bare InP(110), etch step (*P)2(*PF)InF → the surface without it + InF(g) (InF leaving; once the site has reacted with 1 F2), 1.47 nm² cell | r2SCAN+rVV10 (remark: the saddle covers only part of the step) | Bader atomic charge of the reacting indium atom in the transition-state structure: 1.05 e